Compound	Case	Theory	Remark	Result
InGaZnO₄ (amorphous, low density, 4.75 g/cm³)	Zn atom (bonded to 4 O; to 5 O without the defect; 2.50 Å from the defect) at an O vacancy holding two H (charge 0; as two H on metals; the missing O was bonded to 2 In, 1 Ga and 1 Zn; nearest metals In at 2.0 Å, Ga at 2.3 Å, In at 2.5 Å, Zn at 2.5 Å and Zn at 3.4 Å)	HSE06 on r²SCAN geometries	such values missed their lab check; a learned potential made the glass	⁶⁷Zn quadrupole coupling constant (C_Q) -46.6 MHz
dissociation of adsorbed CH₃CH(CH₃)NCHCHNC(CH₂)CH₃ into adsorbed CH₃CH(CH₃)NCHCNC(CH₂)CH₃ and an adsorbed H atom on Ni-terminated δ-Ni₂Si(100) (axes b < a < c)	-	optB88-vdW//rev-vdW-DF2	the same calculation in rev-vdW-DF2 missed its lab check	Ea from the adsorbed reactant 0.81 eV; ETS relative to the gas-phase reactant -2.17 eV
zinc and molybdenum co-doped GaN, hexagonal BN-like polymorph with planarity enforced, 12.5% and 4.17% of cation sites respectively	zero pressure, one Ga₄₀Zn₆Mo₂N₄₈ SQS	DFT (PBEsol)	not checked against measurements	unit-cell parameter a 3.318 Å; unit-cell edge c 4.751 Å
single Si adatom on clean AlN(10-10)	-	r²SCAN+rVV10	-	minimum adatom–N distance at the TS of the lowest-barrier hop 1.84 Å; transition-state height above the clean surface's topmost atom, for the lowest-barrier hop 1.57 Å; Bader charge at the saddle point for the most favorable hop 0.32 e; magnitude of the adatom's Hirshfeld spin moment at the transition state of the lowest-barrier hop 0.00 Bohr magnetons
amorphous HfO₂ bearing 6.7 OH per nm², with adsorbed HfBr₄	non-dissociative adsorption, θ = 0.84 nm⁻²	r²SCAN+rVV10	one small patch, and a learned potential made the glass	net atoms-in-molecules (Bader) charge on the adsorbate -0.10 e; vacuum level shift ΔE_vac due to adsorption 1.47 eV
a-Si₃N₄ with an areal density of 4.3 per nm² for NH₂ and 4.3 per nm² for NH	reaction N-H* + MoO2Cl2 → N-MoO2Cl* + HCl at a full inhibitor layer of 1,2,4-triazole (bound by triazole + NH2* → C2H2N3* + NH3; 3.4 per nm²), slab cell with a surface area of 1.16 nm²	optB88-vdW//r²SCAN+rVV10	not checked against measurements; its edge-sharing tetrahedra may be unusually reactive; one patch of a glass that a learned potential made; the slab has a lower form	apparent barrier (transition state vs. separated reactants) 0.45 eV; activation energy from the adsorbed state 1.73 eV
Mo(110) (clean surface)	surface Mo atom (bonded to H and 10 Mo, and to C of the adsorbate; level with the adsorbate-free surface's top heavy atom) beside the adsorbed product of the step ZnEt* → Zn* + Et* (earlier: ZnEt2 dissociates at its bond to Et), coverage = 0.89/nm2	PBEsol ΔSCF on r²SCAN+rVV10 geometries	its lab check passed, but had no case like this; the product may have lower forms	EB(Mo 3d5/2) (EF = 0, calibrated to one experimental line) 227.75 eV; Mo 3d5/2 binding energy shift relative to the substrate peak -0.14 eV
insertion reaction Al(CH₃)₂Cl + SiF₂ → Al(SiF₂CH₃)(CH₃)Cl in the gas phase	-	ωB97M-V on a saddle from the learned potential OrbMol-v2	not checked against measurements; DFT didn't confirm this saddle	singlet TS electronic energy with respect to the isolated reactants -18.5 kJ mol⁻¹